DFT results

a-InGaO (In:Ga = 1:2), O atom (bonded to 2 In and 2 Ga; to 1 In and 2 Ga without the defect; 2.84 Å from the defect) at interstitial H (charge -1; as H on metal; nearest metals Ga at 1.8 Å, In at 2.0 Å, In at 2.1 Å, Ga at 3.0 Å and Ga at 3.6 Å); r2SCAN (remark: not checked against measurements; a learned potential made the glass; usually not the lowest form at this charge; without the cell's charged background, about 0.2 eV higher per unit of positive charge; with the core hole its sign may differ); initial-state O 1s core-level binding energy shift relative to the O average in the defect-free film: -0.51 eV; ΔE$_{B}$(O 1s, initial state) with respect to the same site in the defect-free cell: 0.16 eV
a-GaZnO (Ga:Zn = 1:1), O atom (bonded to 2 Ga and 1 Zn; 2.90 Å from the defect) at an O vacancy holding one H (charge +1; as H on metal; the missing O was bonded to 2 Ga and 1 Zn; nearest metals Ga at 1.8 Å, Zn at 2.1 Å, Ga at 2.8 Å, Zn at 2.9 Å and Ga at 3.2 Å); r2SCAN (remark: not checked against measurements; a learned potential made the glass; without the cell's charged background, about 0.2 eV higher per unit of positive charge; with the core hole its sign may differ); initial-state O 1s core-level binding energy shift relative to the O average in the defect-free film: 0.10 eV; ΔE$_{B}$(O 1s, initial state) with respect to the same site in the defect-free cell: 0.17 eV
a-GaZnO (Ga:Zn = 1:5), O atom (bonded to 1 Ga and 2 Zn; 2.62 Å from the defect) at an O vacancy holding one H (charge +1; as H on metal; the missing O was bonded to 1 Ga and 3 Zn; nearest metals Zn at 1.9 Å, Ga at 2.0 Å, Zn at 2.0 Å, Zn at 2.4 Å and Zn at 3.1 Å); r2SCAN (remark: not checked against measurements; a learned potential made the glass; without the cell's charged background, about 0.2 eV higher per unit of positive charge; with the core hole its sign may differ); initial-state O 1s core-level binding energy shift relative to the O average in the defect-free film: -0.42 eV; ΔE$_{B}$(O 1s, initial state) with respect to the same site in the defect-free cell: -0.20 eV
amorphous In-Ga-Zn oxide (In:Ga:Zn = 5:1:3), O atom (bonded to 1 In, 1 Ga and 2 Zn; 3.64 Å from the defect) at an O vacancy holding one H (charge +1; as H on metal; the missing O was bonded to 3 In and 1 Zn; nearest metals Zn at 1.9 Å, In at 2.1 Å, In at 2.2 Å, In at 2.8 Å and Zn at 3.0 Å); r2SCAN (remark: not checked against measurements; a learned potential made the glass; without the cell's charged background, about 0.2 eV higher per unit of positive charge; with the core hole its sign may differ); initial-state O 1s core-level binding energy shift relative to the O average in the defect-free film: 0.32 eV; ΔE$_{B}$(O 1s, initial state) with respect to the same site in the defect-free cell: -0.01 eV
a-GaZnO (Ga:Zn = 5:1), O atom (bonded to 3 Ga; 3.19 Å from the defect) at an O vacancy holding one H (charge -1; as H on metal; the missing O was bonded to 3 Ga; nearest metals Ga at 1.6 Å, Ga at 1.7 Å, Ga at 2.2 Å, Ga at 3.2 Å and Ga at 3.3 Å); r2SCAN (remark: not checked against measurements; a learned potential made the glass; metals trap two of the electrons; without the cell's charged background, about 0.2 eV higher per unit of positive charge; with the core hole its sign may differ); initial-state O 1s core-level binding energy shift relative to the O average in the defect-free film: -0.10 eV; ΔE$_{B}$(O 1s, initial state) with respect to the same site in the defect-free cell: -0.07 eV
amorphous In-Zn oxide (In:Zn = 2:1), O atom (bonded to 3 In; 3.04 Å from the defect) at an O vacancy holding one H (charge -1; as H on metal; the missing O was bonded to 3 In and 1 Zn; nearest metals In at 1.8 Å, In at 2.3 Å, Zn at 2.7 Å, In at 3.7 Å and In at 3.8 Å); r2SCAN (remark: not checked against measurements; a learned potential made the glass; it may ionize in a larger cell; metals trap two of the electrons, and in HSE06 such forms are almost never as stable as charge +1; without the cell's charged background, about 0.2 eV higher per unit of positive charge; with the core hole its sign may differ); initial-state O 1s core-level binding energy shift relative to the O average in the defect-free film: -0.32 eV; ΔE$_{B}$(O 1s, initial state) with respect to the same site in the defect-free cell: -0.19 eV
amorphous In-Ga-Zn oxide (In:Ga:Zn = 1:3:6), O atom (bonded to 1 Ga and 3 Zn; 3.38 Å from the defect) at an O vacancy (charge 0; the missing O was bonded to 1 Ga and 3 Zn; nearest metals Ga at 1.6 Å, Zn at 1.7 Å, Zn at 1.8 Å, Zn at 2.7 Å and Zn at 3.0 Å); r2SCAN (remark: not checked against measurements; a learned potential made the glass; with the core hole its sign may differ); initial-state O 1s core-level binding energy shift relative to the O average in the defect-free film: 0.72 eV; ΔE$_{B}$(O 1s, initial state) with respect to the same site in the defect-free cell: 0.12 eV
amorphous oxide with a metal composition of In:Ga:Zn = 1:4:1, O atom (bonded to 3 Ga; 3.74 Å from the defect) at interstitial H (charge -1; as a hydroxyl; nearest metals Ga at 2.5 Å, In at 2.7 Å, In at 2.8 Å, In at 3.2 Å and Ga at 3.2 Å); r2SCAN (remark: not checked against measurements; a learned potential made the glass; metals trap two of the electrons, and in HSE06 such forms are almost never as stable as charge +1; without the cell's charged background, about 0.2 eV higher per unit of positive charge; with the core hole its sign may differ); initial-state O 1s core-level binding energy shift relative to the O average in the defect-free film: -0.49 eV; ΔE$_{B}$(O 1s, initial state) with respect to the same site in the defect-free cell: -0.19 eV
amorphous oxide with a metal composition of In:Ga:Zn = 3:1:1, O atom (bonded to 2 In and 1 Zn; 3.29 Å from the defect) at an O vacancy with one H 3.9 Å away (charge +1; as H on metal; the missing O was bonded to 1 In and 3 Zn; the metals nearest to the vacant site are Zn at 2.0 Å, Zn at 2.1 Å, Zn at 2.4 Å, In at 2.5 Å and In at 3.0 Å); r2SCAN (remark: not checked against measurements; a learned potential made the glass; without the cell's charged background, about 0.2 eV higher per unit of positive charge; with the core hole its sign may differ); initial-state O 1s core-level binding energy shift relative to the O average in the defect-free film: 0.11 eV; ΔE$_{B}$(O 1s, initial state) with respect to the same site in the defect-free cell: 0.29 eV
a-InZnO (In:Zn = 1:3), O atom (bonded to 1 In and 3 Zn; 3.44 Å from the defect) at an O vacancy (charge 0; the missing O was bonded to 2 In and 1 Zn; nearest metals In at 2.0 Å, In at 2.1 Å, Zn at 2.6 Å, Zn at 2.8 Å and Zn at 3.4 Å); r2SCAN (remark: not checked against measurements; a learned potential made the glass; it may ionize in a larger cell; with the core hole its sign may differ); initial-state O 1s core-level binding energy shift relative to the O average in the defect-free film: 0.24 eV; ΔE$_{B}$(O 1s, initial state) with respect to the same site in the defect-free cell: -0.04 eV
amorphous oxide with a metal composition of In:Ga:Zn = 3:2:1, O atom (bonded to 2 In, 1 Ga and 1 Zn; 2.83 Å from the defect) at interstitial H (charge -1; as a hydroxyl; nearest metals In at 2.6 Å, Zn at 2.6 Å, In at 2.7 Å, Ga at 2.8 Å and Ga at 3.0 Å); r2SCAN (remark: not checked against measurements; a learned potential made the glass; it may ionize in a larger cell; metals trap two of the electrons, and in HSE06 such forms are almost never as stable as charge +1; without the cell's charged background, about 0.2 eV higher per unit of positive charge; with the core hole its sign may differ); initial-state O 1s core-level binding energy shift relative to the O average in the defect-free film: 0.12 eV; ΔE$_{B}$(O 1s, initial state) with respect to the same site in the defect-free cell: 0.00 eV
glassy Ga$_{2}$O$_{3}$, O atom (bonded to 3 Ga; 2.08 Å from the defect) at an O vacancy with one H 2.3 Å away (charge -1; as H on metal; the missing O was bonded to 3 Ga; the metals nearest to the vacant site are Ga at 1.0 Å, Ga at 1.7 Å, Ga at 3.0 Å, Ga at 3.5 Å and Ga at 3.6 Å); r2SCAN (remark: not checked against measurements; a learned potential made the glass; metals trap two of the electrons; includes a lasting rearrangement of the glass; without the cell's charged background, about 0.2 eV higher per unit of positive charge; with the core hole its sign may differ); initial-state O 1s core-level binding energy shift relative to the O average in the defect-free film: 0.16 eV; ΔE$_{B}$(O 1s, initial state) with respect to the same site in the defect-free cell: 0.25 eV
amorphous oxide with a metal composition of In:Ga:Zn = 1:2:1, O atom (bonded to 1 In, 1 Ga and 1 Zn; 3.65 Å from the defect) at an O vacancy with one H 3.3 Å away (charge -1; as H on metal; the missing O was bonded to 2 Ga and 1 Zn; the metals nearest to the vacant site are In at 1.5 Å, Ga at 1.8 Å, Zn at 2.1 Å, In at 3.2 Å and Ga at 3.3 Å); r2SCAN (remark: not checked against measurements; a learned potential made the glass; metals trap two of the electrons, and in HSE06 such forms are almost never as stable as charge +1; without the cell's charged background, about 0.2 eV higher per unit of positive charge; with the core hole its sign may differ); initial-state O 1s core-level binding energy shift relative to the O average in the defect-free film: -0.85 eV; ΔE$_{B}$(O 1s, initial state) with respect to the same site in the defect-free cell: -0.16 eV
amorphous oxide with a metal composition of In:Ga:Zn = 1:1:2, O atom (bonded to 2 Ga and 1 Zn; 3.30 Å from the defect) at interstitial H (charge -1; as a hydroxyl; nearest metals Ga at 2.3 Å, Zn at 2.5 Å, Ga at 2.5 Å, Ga at 2.8 Å and Zn at 3.0 Å); r2SCAN (remark: not checked against measurements; a learned potential made the glass; metals trap two of the electrons, and in HSE06 such forms are almost never as stable as charge +1; includes a lasting rearrangement of the glass; without the cell's charged background, about 0.2 eV higher per unit of positive charge; with the core hole its sign may differ); initial-state O 1s core-level binding energy shift relative to the O average in the defect-free film: 0.21 eV; ΔE$_{B}$(O 1s, initial state) with respect to the same site in the defect-free cell: -0.21 eV
a-InGaO (In:Ga = 1:5), O atom (bonded to 2 In and 1 Ga; 2.87 Å from the defect) at interstitial H (charge -1; as H on metal; nearest metals Ga at 1.5 Å, Ga at 2.7 Å, Ga at 2.9 Å, In at 3.2 Å and Ga at 3.3 Å); r2SCAN (remark: not checked against measurements; a learned potential made the glass; usually not the lowest form at this charge; includes a lasting rearrangement of the glass; without the cell's charged background, about 0.2 eV higher per unit of positive charge; with the core hole its sign may differ); initial-state O 1s core-level binding energy shift relative to the O average in the defect-free film: -0.61 eV; ΔE$_{B}$(O 1s, initial state) with respect to the same site in the defect-free cell: -0.26 eV
a-GaZnO (Ga:Zn = 2:1), O atom (bonded to 3 Ga and 1 Zn; 2.44 Å from the defect) at an O vacancy holding one H (charge -1; as H on metal; the missing O was bonded to 3 Ga; nearest metals Ga at 1.7 Å, Ga at 1.8 Å, Ga at 2.2 Å, Zn at 2.9 Å and Ga at 3.1 Å); r2SCAN (remark: not checked against measurements; a learned potential made the glass; metals trap two of the electrons; without the cell's charged background, about 0.2 eV higher per unit of positive charge; with the core hole its sign may differ); initial-state O 1s core-level binding energy shift relative to the O average in the defect-free film: -0.39 eV; ΔE$_{B}$(O 1s, initial state) with respect to the same site in the defect-free cell: -0.30 eV